Computed values

With HSE, we obtain for BaCa2Sn (space group Cmcm) ((001)-plane biaxial strain: -0.8%) a DOS within ~0.2 eV of EF of 0.217 states/eV per atom, a strain energy of 0.697 meV per atom and a mean in-plane stress σ∥ (positive = tensile) of -0.349 GPa.

With TASK, we obtain for Hg3PI3 (space group Pm) a calculated band gap of 1.50 eV.

Calculations on Zr2TaC2 (space group C2/c) with PET-OMat-S (machine-learned potential) yield a bulk elastic modulus of 172 GPa.

Calculations on Ba4Hf3Se10 (space group I4/mmm) with r²SCAN yield a ΔHf of -1.94 eV atom⁻¹.

With HSE06+BSE, we obtain for BN (space group Fmm2) (+1.5% shear, axes [100] and [010]) a spectral position of the lowest-energy bright exciton of 5.055 eV and a refractive index n at 589 nm with electron-hole interaction of 2.203. In the lab, unstrained BN (zincblende, F-43m) shows a refractive index of 2.1 (300 K).

Calculations on PtNi4Al5 (space group P4/m) with rSCAN (remark: doubtful: it includes the strain energy of another functional's geometry) yield a ΔHf of -0.74 eV atom⁻¹.

Calculations on Rh2Co3 (space group Fmmm) (at 10 GPa) with GGA-PBEsol yield a DOS within ~0.2 eV of EF of 1.599 states/eV per atom, a spin polarization near the Fermi level of -48.17 % and a largest on-site spin moment of 1.740 μ_B.

Calculations on Au2Pd3NiIn2 (space group Amm2) with MACE-MPA-0 (machine-learned potential) yield a bulk elastic modulus of 124 GPa.

With WC, we obtain for ZrNb3CrN5 (space group Imm2) a net spin moment of 0.16 μ_B/atom.

Calculations on ZrRuCoGe (space group P-43m) with TM yield a net spin moment of 0.25 μ_B/atom.

With r²SCAN, we obtain for ordered Nb1.5Ta1.5HfC4 (space group P2/m) a ΔHf of -0.84 eV atom⁻¹.

With r²SCAN, we obtain for AlPd6Te (space group P4/mmm) a bulk elastic modulus of 160 GPa.

With vdW-DF-cx, we obtain for TiWSi4 (space group P4/nmm) (remark: doubtful: it includes the strain energy of another functional's geometry) a ΔHf of -0.43 eV atom⁻¹.

Calculations on COTe (space group R3m) with DFT-LDA yield a calculated Eg^dir of 2.563 eV.

With MS1, we obtain for MoCoPt2 (space group P4/mmm) a net spin moment of 0.66 μ_B/atom.

With r²SCAN, we obtain for CuBr2 (space group Pa-3) (remark: doubtful) a net spin moment of 0.33 μ_B/atom.